Computed values

At the r²SCAN level, interstitial N near the interface of SiO2 on Si(001) (model 2) (1.3 Å into the Si from interface 1, bonded to 3 Si at charge +1, bonded to 3 Si at charge -1) (remark: one site in one model; shallow levels aren't counted; includes a wider rearrangement of the stack; the defect moves or rebonds away from this site) shows a stable charge with the Fermi level at the VBM of Si of 1 e and a stable charge with the Fermi level at the CBM of Si of -1 e.